{"compound": "PCl3 on hydroxylated monoclinic HfO2(-111) with 2.3 terminal and 2.3 bridging OH per nm²", "system": "molecular adsorbate, areal density 0.76 nm⁻²", "method": "r²SCAN+rVV10", "remark": "at best metastable, as a reacted form is lower in r2SCAN+rVV10", "shortest bond from adsorbate Cl to surface Hf [Å]": 2.88, "largest change in phosphorus-chlorine bond length on adsorption [Å]": 0.063}